According to r2SCAN meta-GGA, sodium interstitial close to the SiO2/Si3N4 interface (host a-Si3N4, depth from interface 2: 4.4 Å, bonded neighbors: 4 N at q = +1, 4 N at q = -1) (remark: one site in one model; the same calculation in HSE06 missed its lab check) has a Fermi level above the amorphous Si3N4 VBM at which charge states +1 and -1 have equal formation energy of 1.57 eV.